{"compound": "rhombohedral Ni5O24P6V", "space_group": "No. 146", "method": "r2SCAN+U", "electrons per atom (filled shells, Ni 3d)": 8.1, "band centre from the valence band top (filled shells, Ni 3d) [eV]": -2.62, "electrons per atom (filled shells, V 3d)": 2.8, "band centre from the valence band top (filled shells, V 3d) [eV]": -4.51, "electrons per atom (filled shells, P 3p)": 1.0, "band centre from the valence band top (filled shells, P 3p) [eV]": -5.27}
{"compound": "orthorhombic FeNiSi4Y2", "space_group": "No. 38", "method": "r2SCAN meta-GGA", "electrons per atom (filled shells, Y 4d)": 2.3, "band centre from the Fermi level (filled shells, Y 4d) [eV]": -2.85, "electrons per atom (filled shells, Fe 3d)": 7.0, "band centre from the Fermi level (filled shells, Fe 3d) [eV]": -2.00, "electrons per atom (filled shells, Ni 3d)": 8.9, "band centre from the Fermi level (filled shells, Ni 3d) [eV]": -2.61}
{"compound": "tetragonal CaGa2In2", "space_group": "No. 139", "method": "r2SCAN meta-GGA", "electrons per atom (filled shells, In 5s)": 1.1, "band centre from the Fermi level (filled shells, In 5s) [eV]": -5.82, "electrons per atom (filled shells, In 5p)": 2.1, "band centre from the Fermi level (filled shells, In 5p) [eV]": -3.89, "electrons per atom (filled shells, Ga 4s)": 1.1, "band centre from the Fermi level (filled shells, Ga 4s) [eV]": -7.04}
{"compound": "orthorhombic Cl2FOTl5", "space_group": "No. 36", "method": "r2SCAN+rVV10", "electrons per atom (filled shells, Tl 6s)": 1.7, "band centre from the valence band top (filled shells, Tl 6s) [eV]": -3.95, "electrons per atom (filled shells, Tl 6p)": 0.8, "band centre from the valence band top (filled shells, Tl 6p) [eV]": -3.21, "electrons per atom (filled shells, O 2p)": 4.9, "band centre from the valence band top (filled shells, O 2p) [eV]": -1.61}
{"compound": "Sc5ZnGa4", "space_group": "P4/mmm", "method": "r2SCAN meta-GGA", "electrons per atom (filled shells, Ga 4p)": 2.4, "band centre from the Fermi level (filled shells, Ga 4p) [eV]": -2.67}
{"compound": "monoclinic Li4MnO16P4V3", "space_group": "No. 6", "method": "r2SCAN+U", "electrons per atom (filled shells, Mn 3d)": 5.2, "band centre from the valence band top (filled shells, Mn 3d) [eV]": -3.72, "electrons per atom (filled shells, V 3d)": 3.5, "band centre from the valence band top (filled shells, V 3d) [eV]": -0.81, "electrons per atom (filled shells, P 3p)": 1.1, "band centre from the valence band top (filled shells, P 3p) [eV]": -8.13}
{"compound": "rhombohedral B6Ce5Mn2", "space_group": "No. 166", "method": "r2SCAN meta-GGA", "electrons per atom (filled shells, B 2p)": 2.4, "band centre from the Fermi level (filled shells, B 2p) [eV]": -4.43}
{"compound": "SnMoO4", "space_group": "I41md", "method": "r2SCAN meta-GGA", "electrons per atom (filled shells, O 2p)": 5.0, "band centre from the Fermi level (filled shells, O 2p) [eV]": -5.00}
{"compound": "RbPbHgBr5", "space_group": "C2/c", "method": "r2SCAN+rVV10", "electrons per atom (filled shells, Rb 4p)": 6.0, "band centre from the valence band top (filled shells, Rb 4p) [eV]": -9.68, "electrons per atom (filled shells, Pb 6s)": 2.0, "band centre from the valence band top (filled shells, Pb 6s) [eV]": -6.41, "electrons per atom (filled shells, Pb 6p)": 1.4, "electrons per atom (filled shells, Hg 5d)": 10}
{"compound": "hexagonal CuSi3Y2", "space_group": "No. 191", "method": "r2SCAN meta-GGA", "electrons per atom (filled shells, Y 4d)": 2.3, "band centre from the Fermi level (filled shells, Y 4d) [eV]": -2.58, "electrons per atom (filled shells, Cu 3d)": 9.7, "band centre from the Fermi level (filled shells, Cu 3d) [eV]": -4.12, "electrons per atom (filled shells, Si 3p)": 3.1, "band centre from the Fermi level (filled shells, Si 3p) [eV]": -3.81}
{"compound": "monoclinic MnC6O2N6H8", "space_group": "No. 12", "method": "r2SCAN+rVV10", "electrons per atom (filled shells, Mn 3d)": 5.2, "band centre from the valence band top (filled shells, Mn 3d) [eV]": -1.55, "electrons per atom (filled shells, C 2p)": 2.2, "band centre from the valence band top (filled shells, C 2p) [eV]": -5.63, "electrons per atom (filled shells, O 2p)": 4.5, "band centre from the valence band top (filled shells, O 2p) [eV]": -5.13}
{"compound": "tetragonal Cu5GaP", "space_group": "No. 123", "method": "r2SCAN meta-GGA", "electrons per atom (filled shells, P 3p)": 4.3, "band centre from the Fermi level (filled shells, P 3p) [eV]": -4.92}